DFT results

sapphire (alumina), vacancy-H pair (v_O–Hᵢ), charge -3, atom: O with 3 Al at 1.75 to 1.84 Å, 2.9 Å from the defect; r2SCAN ΔSCF (remark: such values missed their lab check); binding-energy shift of the O 1s photoemission peak from its position in the defect-free material -2.42 eV; initial-state O 1s binding-energy shift with respect to the pristine crystal -2.21 eV; core-hole screening component of the oxygen 1s XPS chemical shift vs. the defect-free crystal -0.21 eV
pristine (1̄11) facet of m-HfO₂, surface Hf atom (bonded to 6 O, and to Cl of the adsorbate; 0.9 Å below the adsorbate-free surface's top heavy atom) beside the adsorbed product of the step SiMe3Cl → SiMe3* + Cl*, adsorbed at a surface density of 0.76 × 10¹⁴ per cm²; HSE06 ΔSCF on r2SCAN+rVV10 geometries (remark: its lab check passed, but had no case like this; its calibration, in a metal, may not carry over; the product may have lower forms; less sure for a transition metal in a compound); Hf 4f7/2 core-level binding energy (CLBE, from the surface's pre-adsorption vacuum level, aligned to one measured peak) 21.73 eV
amorphous SiO2 with 4.1 OH per nm², reaction Ru(C6H6)(chd) → Ru(C6H6)* + chd (Ru(C6H6)(chd) = (benzene)(1,3-cyclohexadiene)ruthenium) at a full inhibitor layer of acetic acid (bound by AcOH + OH* → C2H3O2* + H2O; 3.4 per nm²), 1.45 nm² cell; r2SCAN+rVV10 (remark: not checked against measurements; one patch of a glass that a learned potential made; the separated products may be too high; the slab has a lower form); reaction energy to the fully separated products, referenced to the separated reactants 2.83 eV
surface reaction Mo(CH₃)Cl₃* + H* ⟶ MoCl₃* + CH₄* on the Mo(110) slab; optB88-vdW//rev-vdW-DF2 (remark: this method puts whole depositions too far uphill; a bond is so stretched that an adsorbate may be little more than its pieces); reaction energy relative to isolated adsorbed species, without coadsorbate interactions 0.91 eV
gaseous ReCl; ωB97M-V//PBE0-D3(BJ) (remark: a ground state's spin is unsure); energy of the septet relative to the quintet 12.0 kJ/mol
(2×1)-reconstructed Si(100) surface with one Si–NH₂ and one Si–H per dimer, all Si–NH₂ on the same side of the row, Cl atom (bonded to Si; one of 2 alike) of intact adsorbed SiHCl3, adsorbed at a surface density of 0.85 × 10¹⁴ per cm²; PBEsol ΔSCF on r2SCAN+rVV10 geometries (remark: its lab check passed, but had no case like this); Cl 2p3/2 core-level binding energy (CLBE, from the surface's pre-adsorption vacuum level, aligned to one measured peak) 203.77 eV
baddeleyite (zirconia), Te-on-O substitution, 4-coordinate O site, mean O–Zr bond length 2.21 Å, spin-only moments 1 μB (charge +5) and 0 μB (charge +4), charge +4 in a higher-lying local minimum; HSE06 (remark: it has rearranged away from the named sites; one charge is never the lowest (negative U); an unsure charge correction); configuration coordinate displacement ΔQ for the +5/+4 transition 3.39 amu^½ Å; largest shift in atomic position between the relaxed +5 and +4 charge states 0.37 Å
a-InGaZnO₄ at a low density of 5.24 g/cm³, Ga atom (bonded to 4 O; 3.24 Å from the defect) at an O vacancy holding two H (charge 0; as two H on metals; the missing O was bonded to 1 In, 1 Ga and 1 Zn; nearest metals Ga at 1.7 Å, Zn at 1.8 Å, In at 2.7 Å, Zn at 2.8 Å and In at 3.5 Å); LAK on r2SCAN geometries (remark: such values missed their lab check; a learned potential made the glass; the sign means little, as η is near 1); ⁷¹Ga quadrupole coupling C_Q (eQV_zz/h) -11.5 MHz
gas-phase reaction PdMe2(PMe3)2 → PdMe(PMe3)2 + Me; a collision-limit estimate on ωB97M(2)//PBE0-D3(BJ) (remark: not checked against measurements); log10 k∞ (s⁻¹), upper bound, 200 °C -7.1; log10 k∞ (s⁻¹), upper bound, 300 °C -2.5; log10 k∞ (s⁻¹), upper bound, 400 °C 0.7
a 4-atom Rh cluster on Ru(0001), with a quarter layer of O in hcp hollows (2×2), lowest form found, unreacted with the surface; PBEsol (remark: the same calculation in r2SCAN+rVV10 missed its lab check; a larger cell may hold a lower, longer shape; rests on an intact structure that is metastable against reacting with the surface); binding energy per atom relative to isolated adatoms (positive = bound) 0.58 eV; dissociation energy for loss of one atom as an isolated adatom 0.72 eV; per-atom energy with the bulk metal as zero 1.23 eV; energy released per atom on forming the adsorbed cluster from free gas-phase atoms (positive if exothermic) 5.45 eV; energy to split into supported clusters of 2 and 2 atoms 0.96 eV
bare W(110), Cl atom (bonded to Hf) of intact adsorbed HfCl4, coverage 0.88 per nm²; r2SCAN ΔSCF on r2SCAN+rVV10 geometries (remark: its lab check passed, but had no case like this; a charge-transfer final state, so the main line may lie higher); Cl 2p3/2 core-level binding energy (CLBE, Fermi-level reference, aligned to one measured peak) 198.23 eV
rutile-type TiO₂ with 2 substitutional Sc on the Ti sublattice and 1 vacancy on the O sublattice per 8-formula-unit cell, lowest-energy configuration found, (001) film under -2% biaxial strain, space group Imm2; LDA (remark: not checked against measurements); strain energy relative to the unstrained cell 24.3 meV per formula unit; in-plane stress (σxx + σyy)/2 (tensile positive) -6.4 GPa
a-InGaO (In:Ga = 3:1), Ga atom (bonded to 5 O; 2.27 Å from the defect) at interstitial H (charge -1; as H on metal; nearest metals In at 1.7 Å, Ga at 2.3 Å, In at 3.0 Å, Ga at 3.2 Å and Ga at 3.2 Å); r2SCAN (remark: not checked against measurements; a learned potential made the glass; the structure isn't a minimum in HSE06; usually not the lowest form at this charge; includes a lasting rearrangement of the glass; without the cell's charged background, about 0.2 eV higher per unit of positive charge; with the core hole its sign may differ); initial-state Ga 1s core-level shift (CLS) from the mean Ga binding energy in the defect-free film 0.38 eV; initial-state Ga 1s core-level binding energy shift relative to the same atom in the defect-free structure 0.46 eV
the gas-phase ligand exchange ScBr3 + Zn(C2H5)2 → Sc(C2H5)Br2 + Zn(C2H5)Br; ωB97X-D3(BJ); interatomic distance R(Sc-C) of the newly created bond in the first product 2.11 Å; Mayer bond index for the Sc-C bond formed in the first product 1.02; Hirshfeld partial charge on the Sc atom of the first product 0.55 e; Zn-Br distance (new bond, second product) 2.24 Å; MBO of the newly formed Zn–Br bond in product 2 1.04; charge on the zinc centre in the second product by Hirshfeld partitioning 0.48 e
the reaction POF3* → PF2O* + F* on Rh(211); r2SCAN+rVV10//rev-vdW-DF2 (remark: not checked against measurements; the slab's lower magnetic state isn't used); reaction energy relative to isolated adsorbed species, without coadsorbate interactions -1.14 eV
MoOBr₄* dissociation to MoBr₄* and O* on the Mo/N termination of β-Mo₂N(001); harmonic transition-state theory on optB88-vdW//rev-vdW-DF2 (remark: the same calculation in rev-vdW-DF2 missed its lab check on barriers; the path may rise further; a much lower path may exist; only an estimate, as no saddle converged; further bonds break past the saddle); lg(k_fwd/s⁻¹) at 200 °C -2.0; lg(k_fwd/s⁻¹) at 300 °C 0.6; lg(k_fwd/s⁻¹) at 400 °C 2.4; log10 of the reverse reaction rate per site in s⁻¹ at unit coverages and 300 °C -3.9; log10 of the fraction of gas-phase collisions with the surface that lead to reaction at 300 °C 0.0
β-Si3N4 [P63/m], Cd on Si's site, net spin 1 μB at charge +1 and 2 μB at charge 0; DD-r2SCAN (remark: the spin is unsure); trap level Et − Ev (0/+) 0.40 eV; trap depth Ec − Et (0/+) 6.55 eV
parallel-stacked bilayer WSe₂ in AbA BcB registry, anion sites in capitals, lowest plane first, at a biaxial strain of +4%; HSE06 on r2SCAN+rVV10 geometries (remark: not checked against measurements); energy separation of the two uppermost valence bands at the K point 64 meV; average electrostatic potential at the top-layer atoms relative to the bottom-layer atoms -57.0 mV
Si-H cleavage by HF₂⁻(aq) in SiH(SiH₃)₂-H (cluster model for Si), no further explicit waters, etchant at 1 mol/L, associative path; PBE0-D3(BJ)/SMD//B3LYP-D4 (remark: this method missed its lab check; with so few waters the separated reactants lie too high, so the etchant seems too reactive); ΔG of the reactant complex vs. separated reactants (25 °C) 29.8 kJ/mol; Gibbs free energy of the first transition state (Si-F bond formation) relative to the separated reactants at 25 °C 83.4 kJ/mol; Gibbs energy of the addition intermediate at 25 °C measured from the isolated reactants 51.4 kJ/mol; relative Gibbs energy of TS2 (Si-H cleavage and H transfer, 25 °C, separated reactants = 0) 66.4 kJ/mol; ΔG of the product complex vs. separated reactants (25 °C) -37.8 kJ/mol
germanium, Ga-P pair (Ga_Ge–P_Ge), at the measured lattice, charge 0, C3v symmetry, local vibrational mode: the 2nd highest of 2; PBEsol; ω_harm (64-site cell, 1 k-point) 336 cm^-1
polar o-Hf₀.₅Zr₀.₅O₂ with 6.25% of the cations replaced by Ga and 1.56% of the O sites left vacant as compensation, (001)-oriented film at -3% epitaxial strain, biaxial, one Hf₁₅Zr₁₅Ga₂O₆₃ special quasirandom structure, uniform switching in which polar layers become spacers and vice versa; HSE06 on r2SCAN+rVV10 geometries; calculated Eg (at the transition state) 5.1 eV
gaseous IrI4, name: iridium tetraiodide; ωB97M-V//ωB97X-D3(BJ) (remark: spin-contaminated); change in cation energy upon geometry optimization from the neutral structure -0.35 eV
tetragonal copper dialuminide [I4/mcm], Hf diffusion via vacancies, on the Al sublattice, in a pair with one Al vacancy; r2SCAN (remark: this method missed its lab check); activation energy for diffusion with a frozen-in vacancy concentration 0.68 eV
wurtzite-structure AlN containing 8.33 at.% beryllium and 8.33 at.% hafnium relative to total cations, fully relaxed, single Al₄₀Be₄Hf₄N₄₈ SQS; PBEsol (remark: the same calculation in r2SCAN+rVV10 missed its lab check); square of the thickness-mode electromechanical coupling factor kt 11.6 %
the gas-phase dissociation InHBr2 → InHBr + Br; PBE0-D3(BJ)//ωB97X-D3(BJ) (remark: not checked against measurements); ΔE_diss(0 K) 3.37 eV
SiC [P63mc], Te on Si's site at the double Shockley stacking fault (6,2) on (0001), 4H polytype, Zhdanov numbers counted towards the Si face, charge 0; r2SCAN (VASP) (remark: the charge may not stay on the guest); relaxation volume far from the fault 11.1 Å³
gaseous CuH(vtms), name: hydrido(vinyltrimethylsilane)copper; ωB97M-V//ωB97X-D3(BJ); C 2p contribution to the orbital occupied by the extra electron at the optimized anion geometry 72 %; Cu 3d contribution to the orbital occupied by the extra electron at the optimized anion geometry 9 %; fraction of the excess-electron orbital not spanned by the occupied free-atom shells at the anion equilibrium geometry 10 %; r.m.s. radius of the attached electron's orbital in the geometry-optimised anion 2.0 Å
hexagonal Cu₉LaMg₂ [P6₃/mmc], r²SCAN geometry; r2SCAN; G/A (ballistic) across (0001) 0.540 ×10¹⁵ S/m²; G/A (ballistic) across (101̄0) 0.363 ×10¹⁵ S/m²; G/A (ballistic) across (112̄0) 0.369 ×10¹⁵ S/m²; G/A (ballistic) across (101̄1) 0.388 ×10¹⁵ S/m²
silicon dangling bond back-bonded to three silicon atoms near the interface of Si₂N₂O with Si(001), 1.0 Å into the Si from interface 2, total charge 0, reaction: Si• + H2 → Si-H + H; HSE06 + transition-state theory with a kT/h prefactor (remark: one path at one site in one model; the released atom ends up bonded, not free; an end point may not be fully relaxed; the path dips below its end; this method missed its lab check); log10 kr (s⁻¹, ZPE-corrected, T = 125 °C) 3.1; log10 kr (s⁻¹, ZPE-corrected, T = 400 °C) 7.3
Mo–Rh pair (neutral atoms, isolated), lowest electronic state found, classical scattering, repulsive part of the potential, vs. center-of-mass energy; scalar-relativistic LDA (remark: not checked against measurements); momentum-transport cross section for collisions at 100 eV 4.40 Å²; momentum-transport cross section for collisions at 300 eV 2.98 Å²; momentum-transport cross section for collisions at 1000 eV 1.77 Å²; momentum-transport cross section for collisions at 3000 eV 0.953 Å²
wurtzite AlN with B on 20.8% of the cation sites, stress-free, one quasi-random Al38B10N48 cell, uniform polarization reversal through the layered hexagonal structure; r2SCAN+rVV10; ½ΔP on switching, c-axis component 145.8 μC/cm²; average relative displacement of anions and cations on polarization reversal 1.146 Å; mean effective charge of an anion over its switching displacement -2.97 e
wurtzite-structure AlN containing 8.33 at.% magnesium and 8.33 at.% titanium relative to total cations, (0001) film, -1% biaxial strain, one Al₄₀Mg₄Ti₄N₄₈ SQS; r2SCAN (remark: the same calculation in r2SCAN+rVV10 missed its lab check); ε∞ perpendicular to c 4.54; ε∞ (E ∥ c) 4.87